Computed values

| Crystal | Space group | Case | Functional | Remark | Result |
|---|---|---|---|---|---|
| (100) CuGe2MnSr surface | I-4m2 | 8.4 Å film | HISS | - | net moment 0.80 μB per atom |
| Ga2HgSe3Te | P1 | Ag on the Hg site, 1 in 5 | HSE06 | doubtful: it includes the strain energy of another functional's geometry | substitution energy 1.03 eV |
| La2CoPd3Ge4 | P4mm | Sr substituting for La (18-fold site), 1 in 8 | HSE12 | - | density of states within about 0.4 eV of the Fermi level 0.427 states/eV per atom |
| C4MoSiTi2 | P3m1 | neutral antisite Ti on the Mo sublattice (site 2 of 2), 48-atom cell | HSE12 | - | density of states within about 0.4 eV of the Fermi level 0.232 states/eV per atom |
| GaMg6Zn | Amm2 | neutral Zn vacancy, 32-atom cell, from the pure elements | LDA | doubtful: it includes the strain energy of another functional's geometry | defect formation energy 0.68 eV |
| hexagonal perovskite BaNiO3 | - | Nb on the Ni site, 1 in 6 | PBEsol+DMFT | - | largest lasting moment of a d shell in the paramagnet 0.619 μB; largest instantaneous moment of a d shell 1.277 μB |
| (100) BrTe2ThTl surface | P21/m | 9.1 Å film | HSE06 | - | theoretical smallest direct gap 2.047 eV |
| SSc2Se | R3m | neutral C interstitial, 52-atom cell, from the pure elements | PBEsol | - | defect formation energy 3.35 eV |
| Ag5Ba6Ga | C2/m | neutral Ba vacancy (14-fold site), 24-atom cell, from the pure elements | PET-OMat-S (machine-learned potential) | doubtful: the cell, or its vacuum, may be too small for this result | defect formation energy 0.84 eV |
| ScZr8 | I4/mmm | - | HSE06 | doubtful: it includes the strain energy of another functional's geometry | energy of formation 0.08 eV per atom |
| Al3AsBP3 | Cm | - | r2SCAN | - | volume 18.7 Å³ per atom |
| CaTi2Ir3 | P4/mmm | - | HSE06 | - | theoretical band gap 0.00 eV |
| monoclinic P2W | - | Bi on the W site, 1 in 12 | MACE-MPA-0 (machine-learned potential) | - | substitution energy 4.70 eV |
| Ca2YGa6 | P6/mmm | - | PBEsol | - | volume 20.7 Å³ per atom |
| chalcopyrite CuBSe2 | I-42d | Cl substituting for Se, 1 in 16 | PBEsol | doubtful | net spin moment of the cell 0.177 μB; largest spin moment on one atom 0.026 μB |
| Ga3InSe4 | Cm | - | SevenNet-l3i5+D3(BJ) (machine-learned potential) | - | bulk modulus 32 GPa |
| (0001) NbNi3 surface | P63/mmc | 6.4 Å film | r2SCAN | - | mean distance to the nearest neighbour 2.515 Å; distance between the film's outermost nuclei 4.143 Å; shortest distance between two atoms 2.482 Å |
| Ag3CuAl3 | I4mm | (110) surface, 6.3 Å film | HISS | doubtful | density of states within about 0.2 eV of the Fermi level 0.267 states/eV per atom |
| Al7Ni5Rh2 | P2/m | neutral antisite Ni on the Al sublattice (site 4 of 4), 28-atom cell | r²SCAN+rVV10 | - | density of states within about 0.4 eV of the Fermi level 0.493 states/eV per atom |
| Sc2S3 | R-3 | Ti substituting for Sc (site 1 of 3), 1 in 12 | LDA | - | substitution energy 1.61 eV |
| MoMn2Si | C2/m | - | SCAN | - | density of states within about 0.4 eV of the Fermi level 0.466 states/eV per atom |
| Br6CaCsSb | P312 | - | PBEsol | without LO-TO splitting | top optical phonon 215 cm⁻¹ |
| CrTe8Ti3 | R-3m | neutral antisite Cr on the Ti sublattice, 24-atom cell | HSE12s | - | net spin moment of the cell 8.306 μB; largest spin moment on one atom 3.444 μB |
| Au2Pt3 | P-3m1 | Cd on the Au site, 1 in 14 | HSE06 | - | density of states within about 0.4 eV of the Fermi level 0.628 states/eV per atom |
| Ba4NaO12Ta3 | Im-3m | - | PBEsol | - | mean electron mass 0.76 electron masses |
| BBe2H3O5 | P1 | neutral H vacancy (site 1 of 3), 33-atom cell | mTASK | - | theoretical widest gap near the Fermi level 7.347 eV; theoretical gap between filled and empty levels 1.873 eV |
| (110) half-Heusler NiSbSc surface | - | 12.8 Å film | HSE06 | - | ionization potential 3.95 eV |
| F6GaNi | R-3 | Ge on the Ga site, 1 in 4 | PBEsol | - | density of states within about 0.4 eV of the Fermi level 0.315 states/eV per atom; spin polarisation near the Fermi level 6.99 %; net spin moment of the cell 5.673 μB; largest spin moment on one atom 1.819 μB |
| ScVO3 | R-3 | (11-20) surface, 10.3 Å film | r2SCAN | - | surface energy 1.52 J/m² |
| Fe4NbPd | F-43m | neutral antisite Nb on the Pd sublattice, 24-atom cell | r²SCAN-L | - | density of states within about 0.4 eV of the Fermi level 0.934 states/eV per atom; spin polarisation near the Fermi level -20.61 %; net spin moment of the cell 28.33 μB; largest spin moment on one atom 2.063 μB |
| Sr3Pt4Al4 | I-42m | neutral Pt-on-Al antisite, 33-atom cell, from the pure elements | HSE06 | doubtful: it includes the strain energy of another functional's geometry | defect formation energy 0.51 eV |
| (100) GaPt2Sc2 surface | Immm | 4.2 Å film | PBEsol | - | density of states within about 0.2 eV of the Fermi level 0.806 states/eV per atom |